Calculated properties

crystal  symmetry  theory  result
CoAsTe  P21/c  r²SCAN  formation energy from the elements -0.2 eV/atom
Hf<sub>3</sub>Zr<sub>3</sub>FeSn<sub>2</sub>  P-62m  r²SCAN  mean Bader atomic volume of hafnium 18.6 Å3; mean Bader atomic volume of zirconium 17.7 Å3; mean Bader atomic volume of iron 22.2 Å3; mean Bader atomic volume of tin 29.9 Å3
Ba<sub>5</sub>V<sub>2</sub>O<sub>4</sub>S<sub>8</sub>  Cmce  r²SCAN  EFG tensor eigenvalue V<sub>zz</sub> for V 2.64 ×10²¹ V/m²; EFG asymmetry (V) 0.28; magnitude of e²qQ/h at the V site 3.32 MHz; highest nuclear quadrupole resonance frequency of vanadium 0.705 MHz
ZrPd7  Fm-3m  r²SCAN  EFG tensor eigenvalue V<sub>zz</sub> for Zr 0.00 ×10²¹ V/m²
Ti<sub>6</sub>GaC<sub>4</sub>  Cmcm  r²SCAN  C44 116 GPa; C55 164 GPa; C66 174 GPa
Cs2CeNp3O12  R-3m  r²SCAN  cell volume per atom 19 Å3/atom
Mg<sub>5</sub>AgZn<sub>2</sub>  I4/mcm  r²SCAN  Bader partial charge averaged over Mg sites 1.42 e; Bader partial charge averaged over Ag sites -2.96 e; Bader partial charge averaged over Zn sites -2.07 e
C10H10N2O  P-1  r2SCAN+rVV10  electron effective mass at 4° from the a axis 2.1 m_0; electron effective mass along an axis tilted 17 degrees from [111] 13 m_0; electron effective mass along an axis tilted 9 degrees from [01−1] 22 m_0
PbMn(PO4)2  C2/m  HSE06  calculated band gap 3.2 eV
HfCoRhZn  F-43m  r²SCAN  5d orbital population per Hf atom (occupied states) 3.2; occupied Hf 5d band centre relative to E<sub>F</sub> -2.78 eV; 3d orbital population per Co atom (occupied states) 8.0; occupied Co 3d band centre relative to E<sub>F</sub> -1.72 eV; 4d orbital population per Rh atom (occupied states) 8.4; occupied Rh 4d band centre relative to E<sub>F</sub> -2.92 eV
Sr<sub>3</sub>TaP<sub>3</sub>O  Pnma  r2SCAN+rVV10  density-of-states mass of conduction electrons 1.8 m_0; CB effective density of states at room temperature 6.3e+19 per cm³; gap to the next-higher conduction band 0.00 eV; effective mass (holes) 1.1 m_0; density-of-states mass m<sub>d</sub>* for holes 1.7 m_0; effective DOS N<sub>v</sub> (T = 300 K) 5.5e+19 per cm³
Li<sub>2</sub>HgNiF<sub>6</sub>  P2<sub>1</sub>/c  r2SCAN+U shifted to the HSE06 gap  refractive index at 589 nm at 19° to the c axis 1.59; principal refractive index at 589 nm (14° from a) 1.62; n (E ∥ b, λ = 589 nm) 1.63